Simulation summary

hexagonal ScTiIr in P-62m, no. 189, (10-10) facet, 15.0 Å thick | DFT (r2SCAN) | work function 3.34 eV
monoclinic Ag2Ga2SSe3 in C2, no. 5 | HSEsol | median energy of the optical transitions 5.755 eV
Bi2S3 in P-1 | hybrid DFT (HSE06) | computed widest gap near the Fermi level 1.243 eV | computed gap between filled and empty levels 1.243 eV; vs measured: Bi2S3 (phase not stated): band gap 1.3 eV (direct, approximate)
tetragonal TiPtNiZn in I-4m2, no. 119 | WC | mean Fermi velocity 1.645 10⁵ m/s
tetragonal Ca6ZnGa in I4/mmm, no. 139 | MACE-MPA-0 (machine-learned potential) | energy of formation -0.19 eV/atom
Mg6YSc3Co4 in Cm | hybrid DFT (HSE06) | computed band gap 0.00 eV
Sc2AgGa2 in P4/mbm, (100) surface, 13.4 Å film | r2SCAN+D3(BJ)-ATM | work function 3.73 eV
trigonal MgCuSi in P31m, no. 157, neutral magnesium vacancy (V_Mg), 27-atom host supercell, chemical potentials taken from the elemental phases | DFT-PBEsol | defect formation energy 1.51 eV